Simulation summary

amorphous InGaZnO4 (cooled at 270 K/ps), O atom (bonded to 2 In and 1 Ga at 1.89 to 2.22 Å), defect-free, quenched sample 6
functional: DFT-r2SCAN
remark: such values missed their lab check; a learned potential made the glass; the sign means little, as η is near 1
C_Q(¹⁷O): 4.37 MHz
quadrupolar asymmetry parameter ηQ: 0.95

a-InGaO (In:Ga = 1:2), O atom (bonded to 2 In and 2 Ga; 3.16 Å from the defect) at interstitial H (charge -1; as H on metal; nearest metals In at 1.8 Å, Ga at 2.1 Å, Ga at 3.1 Å, Ga at 3.4 Å and Ga at 3.7 Å)
functional: HSE06 on r²SCAN geometries
remark: such values missed their lab check; a learned potential made the glass; usually not the lowest form at this charge
C_Q(¹⁷O): 2.84 MHz

Ga₂O₃ in the amorphous phase, O atom (bonded to 3 Ga; 2.55 Å from the defect) at an O vacancy holding one H (charge -1; as H on metal; the missing O was bonded to 3 Ga; nearest metals Ga at 1.8 Å, Ga at 1.9 Å, Ga at 2.4 Å, Ga at 3.3 Å and Ga at 3.6 Å)
functional: DFT-r2SCAN
remark: such values missed their lab check; a learned potential made the glass; metals trap two of the electrons, and in HSE06 such forms are almost never as stable as charge +1
C_Q(¹⁷O): 4.38 MHz
quadrupolar asymmetry parameter ηQ: 0.12

amorphous mixed oxide of indium, gallium and zinc in the atomic proportions 1:3:6, O atom (of a hydroxyl; neighbours Zn at 1.94 Å (which has 3 O), Zn at 2.01 Å (4 O), Zn at 2.15 Å (4 O); H at 0.994 Å; 0.99 Å from the defect) at interstitial H (charge +1; as a hydroxyl; nearest metals Zn at 2.4 Å, Zn at 2.5 Å, Zn at 2.5 Å, Zn at 2.6 Å and Ga at 2.8 Å)
functional: DFT-r2SCAN
remark: such values missed their lab check; a learned potential made the glass
C_Q(¹⁷O): -4.49 MHz
quadrupolar asymmetry parameter ηQ: 0.81

amorphous In-Ga-Zn oxide (In:Ga:Zn = 1:3:2), O atom (bonded to 1 In, 1 Ga and 1 Zn; 3.02 Å from the defect) at interstitial H (charge -1; as H on metal; nearest metals In at 1.8 Å, Zn at 2.0 Å, In at 2.8 Å, Ga at 2.9 Å and Zn at 3.2 Å)
functional: DFT-r2SCAN
remark: such values missed their lab check; a learned potential made the glass; usually not the lowest form at this charge
C_Q(¹⁷O): 5.29 MHz
quadrupolar asymmetry parameter ηQ: 0.09

a-GaZnO (Ga:Zn = 5:1), O atom (bonded to 3 Ga; 3.20 Å from the defect) at interstitial H (charge -1; as a hydroxyl; nearest metals Ga at 2.3 Å, Zn at 2.8 Å, Ga at 3.0 Å, Ga at 3.1 Å and Ga at 3.1 Å)
functional: HSE06 on r²SCAN geometries
remark: such values missed their lab check; a learned potential made the glass; metals trap two of the electrons, and in HSE06 such forms are almost never as stable as charge +1
C_Q(¹⁷O): 5.24 MHz

a-InGaO (In:Ga = 1:1), O atom (bonded to 1 In and 2 Ga at 1.89 to 2.03 Å), quenched sample no. 3, free of defects
functional: r²SCAN with semicore states
remark: such values missed their lab check; a learned potential made the glass
C_Q(¹⁷O): 6.32 MHz

a-InZnO (In:Zn = 5:1), O atom (bonded to 2 In and 2 Zn at 1.95 to 2.19 Å), quenched sample no. 2, free of defects
functional: LAK on r²SCAN geometries
remark: such values missed their lab check; a learned potential made the glass
C_Q(¹⁷O): 2.04 MHz

a-InZnO (In:Zn = 1:1), O atom (bonded to 3 In and 1 Zn; 3.49 Å from the defect) at an O vacancy (charge 0; the missing O was bonded to 3 In and 1 Zn; nearest metals In at 2.0 Å, In at 2.4 Å, Zn at 2.6 Å, In at 2.8 Å and Zn at 3.4 Å)
functional: DFT-r2SCAN
remark: such values missed their lab check; a learned potential made the glass
C_Q(¹⁷O): -2.98 MHz
quadrupolar asymmetry parameter ηQ: 0.28

amorphous mixed oxide of indium, gallium and zinc in the atomic proportions 5:1:6, O atom (bonded to 2 In and 2 Zn at 1.91 to 2.30 Å), quenched sample no. 2, free of defects
functional: HSE06 on r²SCAN geometries
remark: such values missed their lab check; a learned potential made the glass
C_Q(¹⁷O): 3.33 MHz

a-GaZnO (Ga:Zn = 1:1), O atom (bonded to 1 Ga and 2 Zn; 3.59 Å from the defect) at an O vacancy (charge +2; the missing O was bonded to 2 Ga and 2 Zn; nearest metals Ga at 1.8 Å, Ga at 2.4 Å, Zn at 2.5 Å, Zn at 2.8 Å and Zn at 2.8 Å)
functional: DFT-r2SCAN
remark: such values missed their lab check; a learned potential made the glass; includes a lasting rearrangement of the glass
C_Q(¹⁷O): 5.55 MHz
quadrupolar asymmetry parameter ηQ: 0.17

amorphous In-Ga-Zn oxide (In:Ga:Zn = 1:4:1), O atom (bonded to 2 In and 1 Ga; 2.82 Å from the defect) at an O vacancy holding one H (charge +1; as H on metal; the missing O was bonded to 1 In and 2 Ga; nearest metals Ga at 1.7 Å, Ga at 1.9 Å, In at 2.2 Å, Ga at 3.4 Å and In at 3.4 Å)
functional: LAK on r²SCAN geometries
remark: such values missed their lab check; a learned potential made the glass
C_Q(¹⁷O): 4.44 MHz

amorphous In-Ga-Zn oxide (In:Ga:Zn = 2:1:1), O atom (bonded to 1 In, 2 Ga and 1 Zn at 1.87 to 2.31 Å), defect-free, quenched sample 3
functional: HSE06 on r²SCAN geometries
remark: such values missed their lab check; a learned potential made the glass; the sign means little, as η is near 1
C_Q(¹⁷O): 3.54 MHz

amorphous In-Ga-Zn oxide (In:Ga:Zn = 4:2:3), O atom (bonded to 2 In and 2 Zn; 3.30 Å from the defect) at an O vacancy (charge +2; the missing O was bonded to 2 In and 2 Zn; nearest metals Zn at 2.3 Å, In at 2.5 Å, Zn at 2.6 Å, In at 3.1 Å and In at 3.3 Å)
functional: LAK on r²SCAN geometries
remark: such values missed their lab check; a learned potential made the glass
C_Q(¹⁷O): -1.37 MHz

amorphous mixed oxide of indium, gallium and zinc in the atomic proportions 1:2:1, O atom (bonded to 1 In, 1 Ga and 1 Zn; to 1 In, 2 Ga and 1 Zn without the defect; 2.09 Å from the defect) at interstitial H (charge +1; as a hydroxyl; nearest metals Zn at 2.4 Å, In at 2.6 Å, In at 2.6 Å, Ga at 2.9 Å and Ga at 3.0 Å)
functional: LAK on r²SCAN geometries
remark: such values missed their lab check; a learned potential made the glass
C_Q(¹⁷O): 4.19 MHz

amorphous mixed oxide of indium, gallium and zinc in the atomic proportions 1:1:4, O atom (bonded to 1 In and 3 Zn; 2.86 Å from the defect) at an O vacancy holding one H (charge +1; as H on metal; the missing O was bonded to 4 Zn; nearest metals Zn at 2.1 Å, Zn at 2.3 Å, Zn at 2.4 Å, Zn at 2.6 Å and Zn at 3.3 Å)
functional: DFT-r2SCAN
remark: such values missed their lab check; a learned potential made the glass; includes a lasting rearrangement of the glass
C_Q(¹⁷O): 2.29 MHz
quadrupolar asymmetry parameter ηQ: 0.44